Calculated properties

- BaBi2Mn2 (space group I4/mmm, tetragonal): r2SCAN net magnetic moment 0.00 μB/atom
- O6ScSr2Ta (space group P4/mmm, tetragonal), +5.4% shear strain between [110] and [001]: PBE mean distance to the nearest neighbour 2.140 Å, shortest distance from Sr to its first shell of neighbours 2.704 Å, longest distance from Sr to its first shell of neighbours 3.168 Å
- MgCd2ZnSe4 (space group I-4), -1.2% biaxial strain in the (001) plane: PBE volume 27.1 Å³/atom
- Au: r2SCAN bulk modulus 156 GPa; vs experiment: bulk modulus 166 GPa (fcc)